First-principles data

With DFT (r2SCAN), we obtain for a Zn atom (neighbours O at 1.96, 2.08 and 2.12 Å; H at 1.62 Å; nearest metal Zn at 2.88 Å; 1.62 Å from the defect) at an O vacancy holding one H (charge -1; as H on metal; the missing O was bonded to 1 In, 1 Ga and 1 Zn; nearest metals Ga at 1.4 Å, In at 1.7 Å, Zn at 2.2 Å, Zn at 3.3 Å and In at 3.5 Å) in glassy InGaZnO₄ (remark: not checked against measurements; a learned potential made the glass; metals trap two of the electrons, and in HSE06 such forms are almost never as stable as charge +1; without the cell's charged background, about 0.2 eV higher per unit of positive charge; with the core hole its sign may differ) a Zn 1s binding energy shift in the initial-state approximation, relative to the Zn mean in the pristine film of 0.46 eV and an initial-state Zn 1s core-level binding energy shift relative to the same atom in the defect-free structure of 0.56 eV.